Simulation summary

Formula & Case & Theory & Remark & QCC C_Q for Zn-67 [MHz] \\
\hline
amorphous In-Ga-Zn oxide (In:Ga:Zn = 2:1:1) & Zn atom (bonded to 3 O and 1 H; to 4 O without the defect; 1.85 Å from the defect) at an O vacancy holding one H (charge +1; as H on metal; the missing O was bonded to 1 Ga and 2 Zn; nearest metals Ga at 1.9 Å, Zn at 2.0 Å, Zn at 2.8 Å, Zn at 3.0 Å and Zn at 3.3 Å) & LAK on r2SCAN geometries & such values missed their lab check; a learned potential made the glass; the sign means little, as η is near 1 & 29.4 \\
amorphous InGaZnO4 (cooled at 270 K/ps) & Zn atom (bonded to 4 O; 3.35 Å from the defect) at an O vacancy holding two H (charge 0; as two H on metals; the missing O was bonded to 2 In and 2 Zn; nearest metals Zn at 1.8 Å, Zn at 2.0 Å, In at 2.2 Å, Ga at 3.4 Å and Ga at 3.5 Å) & HSE06 on r2SCAN geometries & such values missed their lab check; a learned potential made the glass; includes a lasting rearrangement of the glass & 25.3 \\